Computed values

TlIn3Cu2Cl4Br4 (space group Amm2)
functional: DFT-PBEsol
remark: doubtful: the cell and its end members may not have kept one structure
mixing enthalpy with respect to I4/mmm Tl2CuCl2Br2 and I4/mmm In2CuCl2Br2: -1.612 meV per atom